first-order quasi-harmonic phonons in HSE06 (with r2SCAN's k-mesh correction) gives Ga₃AlN₄ [Pm, #6] a volume at 300 K with vibrations by HSE06 of 11.21 Å³ per atom and a share of the positive part of the expansion at 300 K that modes with a negative Grüneisen parameter cancel, by HSE06 of 0.00 %.
an optimally tuned hybrid (PBE-based, with a spin-orbit correction) predicts that CuCd₂InS₄ [I-4, #82] has a theoretical excess of the least direct gap over the band gap, by the optimally tuned hybrid of 0.00 eV.